We ran HSE06+D3(BJ) on an O dangling bond (backed by one Al and one H) with F in place of the O near the interface of amorphous Al2O3 on monolayer WSe2 (at a depth of 0.8 Å in amorphous Al₂O₃ from interface 2) (remark: one site in one model; includes a wider rearrangement of the stack; its depth differs with its charge; not checked against measurements) and found that its passivation reaction energy (negative if exothermic) exchanging atoms with F2 molecules and O2 molecules (Fermi level at mid-gap of monolayer WSe2) is -1.92 eV.
We ran LAK on r2SCAN geometries on a Ga atom (bonded to 4 O; 3.76 Å from the defect) at an O vacancy holding two H (charge 0; as two H on metals; the missing O was bonded to 3 In and 1 Zn; nearest metals In at 2.2 Å, Zn at 2.2 Å, In at 2.3 Å, In at 2.5 Å and Ga at 3.2 Å) in amorphous In-Ga-Zn oxide (In:Ga:Zn = 4:1:1) (remark: such values missed their lab check; a learned potential made the glass) and found that its C_Q (e²qQ/h) of ⁷¹Ga is 21.4 MHz.